Computed values

orthorhombic La2Mg4CoIr (Amm2, no. 38) was studied in r2SCAN, where its electrons per atom (filled shells, La 5d) equals 2.8, its band centre from the Fermi level (filled shells, La 5d) equals -1.93 eV, its electrons per atom (filled shells, La 4f) equals 0.2, its band centre from the Fermi level (filled shells, La 4f) equals -1.42 eV, its electrons per atom (filled shells, Co 3d) equals 7.9 and its band centre from the Fermi level (filled shells, Co 3d) equals -2.14 eV.

orthorhombic Sc6In5Sn (Immm, no. 71) was studied in r2SCAN, where its net magnetic moment equals 0.00 μB/atom.